Simulation summary

DD-RSH-CAM gives substitutional iridium on the zirconium site in polar orthorhombic ZrO₂ (remark: a charge may not be stable; the carriers may be the host's own) a maximum stable charge state, q_max of 3 e.
HSE06 hybrid DFT gives substitutional calcium on the silicon site in zinc-blende GeSi a maximum stable charge state, q_max of 1 e and a q_min (lowest stable charge state) of -2 e.
r2SCAN with HSE06 band edges gives Ta on Al's site in YAl3N4 in Cm (an ordered alloy, on the 2a site with 4 N neighbours at a mean 1.95 Å) a maximum stable charge state, q_max of 2 e and a q_min (lowest stable charge state) of 0.00 e.
HSE06 hybrid DFT predicts that substitutional manganese on the tantalum site in B-Ta₂O₅ (remark: the carriers may be the host's own; a charge may not be stable; this method missed its lab check) has a maximum stable charge state, q_max of 2 e.
HSE06 hybrid DFT predicts that free-standing 2H-WS₂ monolayer with Pb at the W site (remark: a further charge may be stable) has a highest thermodynamically stable charge state of 1 e and a q_min (stable charge states) of -2 e.
HSE06 hybrid DFT gives interstitial Ni in Pb2ZrTiO6 in R3m (remark: a lower state may be missing; a further charge may be stable; this method missed its lab check) a maximum stable charge state, q_max of 4 e and a q_min (lowest stable charge state) of 0.00 e.
dielectric-dependent range-separated hybrid r2SCAN gives antimony atom replacing sulfur in a free-standing 1T-SnS₂ monolayer (remark: a further charge may be stable) a highest thermodynamically stable charge state of 2 e and a q_min (stable charge states) of -1 e.
r2SCAN with HSE06 band edges predicts that phosphorus in an interstitial position in CuAu-ordered GaAlAs₂ in P-4m2, #115 (ordered phase of the alloy) (remark: a lower state may be missing) has a maximum stable charge state, q_max of 1 e and a q_min (lowest stable charge state) of -1 e.